crystal  symmetry  case  theory  result
Cs2TlFeF6  Fm-3m, No. 225  -  r2SCAN+U  electron density of states mass 45 m_e; effective density of conduction states at 300 K 7.7e+21 per cm³; distance to the next conduction band of its spin 0.00 eV; hole mass 1.2 m_e; hole density of states mass 2.4 m_e; effective density of valence states at 300 K 9.2e+19 per cm³
Sc3NiGa3Ge2  P-62m, No. 189  -  r2SCAN  volume 16.8 Å³ per atom
Sr2Pt3AlSi4  P-4m2, No. 115  -  r2SCAN  reflectance (450 nm) 38 %; reflectance (550 nm) 47 %; reflectance (633 nm) 59 %; reflectance (650 nm) 61 %
NaSr2InBr6  R3, No. 146  -  r2SCAN+rVV10 shifted to the HSE06 gap  refractive index at long wavelengths 1.81; electronic permittivity 3.28; refractive index at 589 nm 1.86; birefringence at long wavelengths 0.021; birefringence at 589 nm 0.021; Abbe number 21
Nb2PdSn  Immm, No. 71  -  r2SCAN  states at the Fermi level per eV per atom of its element (Nb 4d) 1.03; states at the Fermi level per eV per atom of its element (Pd 4d) 0.35; states at the Fermi level per eV per atom of its element (Sn 5s) 0.033; states at the Fermi level per eV per atom of its element (Sn 5p) 0.22
TaNbRhIr  I-4m2, No. 119  -  r2SCAN  electrons per atom (filled shells, Ir 5d) 7.9; band centre from the Fermi level (filled shells, Ir 5d) -3.37 eV
PdAu8Sn2  Immm  119Sn Mössbauer spectrum  r2SCAN  isomer shift against CaSnO3 or SnO2 (Sn) 2.37 mm/s; quadrupole splitting (Sn) 0.32 mm/s; field gradient Vzz (Sn) -3.71 ×10²¹ V/m²; field gradient's asymmetry (Sn) 0.40
CuZrI6  C2, No. 5  -  r2SCAN+rVV10  electron density of states mass 4.7 m_e; effective density of conduction states at 300 K 2.6e+20 per cm³; distance to the next conduction band of its spin 1.58 eV; hole mass 3.2 m_e; hole density of states mass 3.2 m_e; effective density of valence states at 300 K 1.4e+20 per cm³
La5Te7  C2/m, No. 12  -  r2SCAN+rVV10  states at Fermi level with spin-orbit coupling 0.17 per eV per atom
AgGa5Se4S4  P-42m  -  r2SCAN  field gradient Vzz (Ag) -5.83 ×10²¹ V/m²; field gradient's asymmetry (Ag) 0.00; field gradient Vzz (Se) -29.6 ×10²¹ V/m²; field gradient's asymmetry (Se) 0.39; field gradient Vzz (S) -10.6 ×10²¹ V/m²; field gradient's asymmetry (S) 0.07
Fr2CeAgBr6  Fm-3m, No. 225  -  r2SCAN+U shifted to the HSE06 gap  refractive index at long wavelengths 1.73; electronic permittivity 2.98; refractive index at 589 nm 1.75; Abbe number 45; onset of direct absorption at 1 per μm 5.55 eV; theoretical onset above band gap 1.00 eV
Nb4MoRu  P4/mmm  -  r2SCAN  unscreened plasma energy of free electrons 5.77 eV; least unscreened plasma energy over polarisations 4.62 eV; lowest plasmon 10.78 eV; plasmonic quality −ε1/ε2 at 633 nm 0.03; sunlight absorbed by an opaque piece 34 %; daylight through a 10 nm film 13 %